optB88-vdW//rev-vdW-DF2 gives the MoOBr3 adsorbate on Mo(110) (remark: the same calculation in rev-vdW-DF2 missed its lab check on binding energies) a harmonic ΔG_ads at 200 °C, 10 Pa of -4.28 eV, a harmonic ΔG_ads at 300 °C, 10 Pa of -3.98 eV and a harmonic ΔG_ads at 400 °C, 10 Pa of -3.67 eV.